{"compound": "SrGeS2", "space_group": "P21/m, No. 11", "system": "compare: mixture", "method": "PBEsol", "V0 (PBEsol) [Å³ per atom]": 28.54, "PBEsol formation energy [eV atom⁻¹]": -1.223}
{"compound": "alpha-gallium germanium telluride", "method": "r²SCAN+rVV10", "computed smallest direct gap [eV]": 0.53}
{"compound": "IrPtSnSb", "space_group": "P3m1, No. 156", "method": "r2SCAN", "computed band gap [eV]": 0.00}
{"compound": "ThMn2Ga3", "space_group": "P6/mmm, No. 191", "method": "r2SCAN", "Fermi velocity (RMS average) [10⁵ m/s]": 4.99, "ω_p²(majority spin) − ω_p²(minority spin) [eV²]": 2.9}